DFT results

At the r2SCAN meta-GGA level, TaCoNi14 in Amm2 shows a Co quadrupolar coupling magnitude of 14.5 MHz and a highest nuclear quadrupole resonance frequency of cobalt of 3.09 MHz.
According to r²SCAN+U, Sr2FeSnO6 in P4/mmm has an O 2p orbital occupancy per atom of 5.2 and an O 2p-band center vs. E_F (occupied states) of -2.62 eV.